DFT results

La₃CoIn₃Si₂ (P6̄2m, no. 189) | r²SCAN | magnetic moment per atom: 0.00 μB per atom
Fe₃Al (P2/m, no. 10) | r²SCAN | Vzz at the Al nucleus: 1.07 ×10²¹ V/m² | asymmetry parameter η of the Al EFG tensor: 0.35 | magnitude of e²qQ/h at the Al site: 3.80 MHz | Al NQR frequency ν_NQR (highest line): 1.11 MHz